* CdHg4Se5 (I-4): r2SCAN meta-GGA lattice parameter a 9.775 Å, c 6.182 Å, mass density 7.364 g/cm^3, mean nearest-neighbour distance 2.670 Å, mean bond length at the Se site for 4-fold coordination 2.677 Å
* HfZrN2 (Pmmn), neutral hafnium vacancy, 32-atom cell, chemical potentials of the pure elements: DFT (PBEsol) formation energy 4.49 eV
* MgHf2Ir3 (P4/mmm), (101) face, 6.0 Å thick: DFT (PBEsol) surface energy γ 2.49 J m-2
* Cu2TaNb3Sb6 (Fmm2): optB86b-vdW mean density of states in a window of roughly ±0.4 eV centred on EF 0.581 states/eV per atom
* Ni2Ag2Cu2Al9 (P3m1), neutral Al vacancy (site 6 of 9), 45-atom cell, from the pure elements: SevenNet-0 (machine-learned potential) formation energy 1.25 eV
* IrPdZnSn (I-4m2), (100) face, 12.4 Å thick: r²SCAN+SOC mean density of states in a window of roughly ±0.2 eV centred on EF 0.372 states/eV per atom
* SrPb3Ge2Se8 (C2): r2SCAN meta-GGA calculated band-gap energy 1.83 eV
* Pt4Sn (Imma): r2SCAN meta-GGA E_form -0.23 eV/atom
* Cr4AgZnTe8 (F-43m): MS0 net spin moment 0.83 μB per atom
* ScNi2P2 (P-3m1), neutral nickel vacancy, 30-atom supercell: r²SCAN+rVV10 mean density of states in a window of roughly ±0.4 eV centred on EF 0.694 states/eV per atom
* Nb4Se3S3 (Pm): HISS+SOC calculated band-gap energy 0.00 eV
* Mg3ZnGe2O8 (R-3m): vdW-DF-C09 (remark: doubtful) harmonic average of the effective mass of holes over crystal directions 1.391 mₑ
* Sn4S4Se3Te (Pm), neutral sulfur vacancy (site 3 of 4), 24-atom supercell: rVV10 mean density of states in a window of roughly ±0.4 eV centred on EF 0.225 states/eV per atom
* Ta3Nb4CN6 (I4mm): HSE06 hybrid DFT mean density of states in a window of roughly ±0.4 eV centred on EF 0.341 states/eV per atom
* GePbC (P-3m1): r2SCAN meta-GGA mean density of states in a window of roughly ±0.2 eV centred on EF 0.148 states/eV per atom
* TiNbVSn (F-43m), neutral niobium-on-vanadium antisite defect, 32-atom cell, chemical potentials of the pure elements: r2SCAN meta-GGA (remark: doubtful) formation energy 0.27 eV